Simulation summary

Ti2RuRh5 (I4/mmm) | BEEF-vdW | volume: 14 Å³/atom
NiPt5As (P4/mmm, tetragonal) | SOGGA11 | volume: 16 Å³/atom